{"formula": "LiAsO2", "sg": "Pca21", "xc": "HSE", "theoretical minimum direct band gap [eV]": 5.46}
{"formula": "BaCaLu2O5", "sg": "Cmcm", "xc": "HSE", "theoretical minimum direct band gap [eV]": 4.82, "density [g cm⁻³]": 7.51, "decomposition energy ΔEd (compound minus competing phases) [meV/atom]": 29}